DFT results

tetragonal Zr-Li-Pd-Ag compound Zr8LiPdAg2 in I4/mmm; r2SCAN meta-GGA; ΔEf -0.16 eV per atom
tetragonal Ti-Ga-Sn compound Ti2GaSn in I-4m2; optPBE-vdW; ΔEf -0.34 eV per atom
triclinic Tl4H4TeSe3 in P1; rVV10; ΔEf -0.04 eV per atom
tetragonal Hf-Ni-Al compound HfNiAl5 in P4/mmm; PET-OMat-S (machine-learned potential); ΔEf -0.43 eV per atom
tetragonal MgTl2SiTe4 in I-42m; PET-OMat-S (machine-learned potential); ΔEf -0.41 eV per atom
orthorhombic CaMg5Ge2O2 in Imm2; DFT (PBEsol); ΔEf -1.19 eV per atom
trigonal Zn3Se2Te in P3m1; PET-OMAD-S (machine-learned potential); ΔEf -0.56 eV per atom
orthorhombic indium aluminum sulfide InAlS3 in Cmc2_1; r2SCAN meta-GGA (remark: doubtful: it includes the strain energy of another functional's geometry); ΔEf -1.03 eV per atom
monoclinic indium oxide in C2/m; DFT-LDA (remark: doubtful: it includes the strain energy of another functional's geometry); ΔEf -1.86 eV per atom; vs measured: In2O3 (Ia-3): formation enthalpy = -221.3 kcal/mol (298 K)
ZrAgAl in P-6m2; DFT (PBEsol); ΔEf -0.34 eV per atom
cubic scandium silicide Sc4Si3 in I-43d; DFT-LDA (remark: doubtful: it includes the strain energy of another functional's geometry); ΔEf -0.77 eV per atom
orthorhombic calcium tin sulfide CaSn4S5 in Immm; HSE06 hybrid DFT; ΔEf -0.73 eV per atom
tetragonal KCuInGaTe4 in I-4; r2SCAN meta-GGA; ΔEf -0.48 eV per atom
tetragonal Hf-Ti-Zn compound HfTiZn in P4/nmm; vdW-DF-cx (remark: doubtful: it includes the strain energy of another functional's geometry); ΔEf -0.01 eV per atom
tetragonal hafnium molybdenum germanide HfMo5Ge2 in P-4m2; MACE-MPA-0 (machine-learned potential); ΔEf -0.22 eV per atom
tetragonal Ca-Pt-Au compound Ca2PtAu in P4/mmm; PET-OMat-S (machine-learned potential); ΔEf -0.85 eV per atom
monoclinic Mn-Pd-Pt-Ni compound Mn3Pd2PtNi6 in C2/m; r2SCAN meta-GGA; ΔEf -0.27 eV per atom
orthorhombic rubidium palladium sulfide Rb2PdS2 in Immm; DFT (PBEsol); ΔEf -0.94 eV per atom
cubic rubidium lithium scandium chloride Rb2LiScCl6 in Fm-3m; r2SCAN meta-GGA; ΔEf -2.35 eV per atom
cubic Mg-Sc-Ir-Cu compound MgScIrCu in F-43m; DFT (PBEsol); ΔEf -0.46 eV per atom
Tl2ThSnS4 in P2/m; r2SCAN meta-GGA; ΔEf -1.15 eV per atom
orthorhombic niobium boride Nb2B3 in Imm2; r2SCAN meta-GGA; ΔEf -0.59 eV per atom
Ta2VFeCo2 in C2/m; r2SCAN-L (remark: doubtful: it includes the strain energy of another functional's geometry); ΔEf -0.20 eV per atom
rhombohedral strontium niobium oxide SrNbO3 in R-3c; DFT-LDA; ΔEf -3.23 eV per atom